| compound | symmetry | functional | result |
|---|---|---|---|
| double perovskite strontium yttrium tantalate | - | r²SCAN | shear modulus 80 GPa; Young's modulus 203 GPa |
| fcc thorium | - | r²SCAN | energy of formation 0.0 eV/atom |
| SrCa3O4 (021) surface | Cmmm | r²SCAN | surface energy 0.7 J/m2 |
| V2Ga5 (210) surface | P4/mbm | r2SCAN+rVV10 | surface energy 1.7 J/m2 |